{"compound": "Ni3FeB4", "space_group": "Amm2, No. 38", "system": "(010) slab, t_film = 5.7 Å", "method": "PBE", "density of states within about 0.2 eV of the Fermi level [states/eV per atom]": 0.491, "spin polarisation near the Fermi level [%]": -4.07, "largest spin moment on one atom [μB]": 1.745}
{"compound": "InAl2N3", "space_group": "P3m1", "system": "neutral Al vacancy (site 4 of 4), 36-atom cell, from the pure elements", "method": "PBE", "remark": "doubtful: it includes the strain energy of another functional's geometry", "formation energy [eV]": 8.3}
{"compound": "pyrite-type palladium diselenide", "system": "(010) slab, t_film = 9.4 Å", "method": "PBEsol", "remark": "doubtful: it includes the strain energy of another functional's geometry", "surface energy [J/m²]": 0.5}
{"compound": "alpha-nickel monosulfide", "space_group": "P63/mmc, No. 194", "system": "(11-20) slab, t_film = 8.5 Å", "method": "PET-OMAD-S (machine-learned potential)", "surface energy [J/m²]": 0.5}
{"compound": "InSc2YN4", "space_group": "I4/mmm, No. 139", "method": "PET-MAD-S 1.6 (machine-learned potential)", "lowest optical phonon at the zone centre (negative if imaginary) [cm⁻¹]": 161.5}
{"compound": "ReFeTh2B8", "space_group": "Amm2, No. 38", "method": "optB86b-vdW", "magnetic moment [μB per atom]": 0.1}
{"compound": "B1 lithium chloride", "system": "point defect Ag_Li, 1/27 substitution", "method": "r2SCAN+D3(BJ)-ATM", "substitution energy [eV]": 3.2}
{"compound": "TaAs", "space_group": "I41md", "system": "(100) surface, 8.6 Å film", "method": "PBE", "remark": "doubtful: it includes the strain energy of another functional's geometry", "surface energy [J/m²]": 2.2}
{"compound": "GaCo4Be2Ge", "space_group": "R-3m, No. 166", "system": "(11-20) slab, t_film = 9.6 Å", "method": "PBEsol", "density of states within about 0.2 eV of the Fermi level [states/eV per atom]": 0.668}
{"compound": "indium tantalate", "space_group": "Cmmm, No. 65", "system": "point defect Sn_In, +2% biaxial strain in the (100) plane ({110} in the parent tetragonal cell), 1/4 doping", "method": "PBE", "lattice constant a [Å]": 6.801, "lattice constant b [Å]": 7.239, "lattice constant c [Å]": 3.229, "mean distance from the doped site to its 6 nearest neighbours [Å]": 2.188, "change in volume per atom [%]": 0.283}
{"compound": "AlB3N4", "space_group": "Pm, No. 6", "system": "point defect Hg_Al, 1/4 substitution", "method": "rev-vdW-DF2", "substitution energy [eV]": 6.5}
{"compound": "post-perovskite RhCaO3", "system": "point defect N_O (4-fold site), x_N = 8.33%", "method": "PBEsol", "density of states within about 0.4 eV of the Fermi level [states/eV per atom]": 0.471, "spin polarisation near the Fermi level [%]": -13.03, "net spin moment of the cell [μB]": 0.948, "largest spin moment on one atom [μB]": 0.353}